Computed values

formula & symmetry & case & method & theoretical band gap [eV] \\
\hline
CdAg$_2$SiSSe$_3$ & Cm & - & TASK & 1.7 \\
CuBC$_4$N$_4$ (copper(I) tetracyanoborate) & P$\bar{4}$3m & (111)-plane biaxial strain: +1.2% & HISS & 5.5 \\